Simulation summary

We ran r2SCAN on a trigonal Ga₂AlSb₃(112̄0) slab (space group No. 156) (d_slab = 4.4 Å) and found that its E_surf is 0.5 J/m2. When Cl substituting for O in antifluorite K2O (space group Fm-3m) (1 in 8) is calculated with LDA (remark: doubtful), the total spin moment per cell is 0.000 μ_B and the max. atomic spin moment ms is 0.000 μ_B. We ran PBE on a cubic PtSnSe(001) slab (space group No. 198) (d_slab = 9.5 Å) and found that its E_surf is 0.7 J/m2. When a Cd-on-Al substitution (Cd_Al) in rhombohedral AlInGa₂O₆ (space group No. 146) (1/4 substitution) is calculated with PBEsol, the total spin moment per cell is 1 μ_B and the max. atomic spin moment ms is 0.122 μ_B.